1. K₂AlH₅ (P4/mmm): SCAN effective mass of electrons 0.50 m0
2. K₂TiRuC₆ (Fm-3m): r²SCAN+D3(BJ)-ATM volume 13.7 Å³/atom